Calculated properties

compound	system	functional	remark	result
amorphous phase of In-Ga-Zn-O with 1:4:1 cation stoichiometry	O atom (bonded to 1 In and 2 Ga at 1.87 to 2.18 Å), quenched structure 1, no defects	r²SCAN	such values missed their lab check; a learned potential made the glass	electric quadrupole coupling constant C_Q of the O-17 nucleus 5.88 MHz; electric-field-gradient (EFG) asymmetry η 0.11
amorphous form of InGaZnO<sub>4</sub>	In atom (neighbours O at 2.09, 2.13, 2.17 and 2.20 Å; nearest metal In at 3.14 Å; 2.19 Å from the defect) with the most spin in its sphere at an O vacancy (charge +1; the missing O was bonded to 2 In, 1 Ga and 1 Zn; nearest metals In at 2.1 Å, In at 2.2 Å, Ga at 2.4 Å, Zn at 2.5 Å and In at 3.2 Å)	HSE06 on r2SCAN geometries	a learned potential made the glass; this form is never the stable one in HSE06	atomic s spin population ρ<sub>s</sub> in the PAW sphere 0.095 electrons; on-site p spin magnetisation within the PAW radius 0.048 electrons; d-orbital spin population in the atom's PAW sphere 0.011 electrons